1. transition state 2 of the aqueous-phase AlCl2(H2O)-SbH2 + H3PO4 reaction (Al–Sb scission, cluster model of AlSb), 3 further explicit waters, etchant at 1 mol/L, a path on which the metal first binds the new group; at this point: Al-Sb breaks and 2 H transfers: ωB97M-V/SMD//B3LYP-D4 Al(central)–Sb(leaving) Wiberg index 0.62, intrinsic atomic orbital (IAO) charge on the Al center 1.00 e, leaving-antimony IAO charge 0.12 e